Simulation summary

At the DFT (PBEsol) level, Fe3Sn2Ge in P6/mmm (remark: not the ground state) shows a density of states N(E) averaged over approximately E_F ± 0.4 eV of 0.895 states/eV per atom, a spin polarization ratio near the Fermi energy of -42.92 % and a largest atomic spin magnetic moment of 1.587 Bohr magnetons.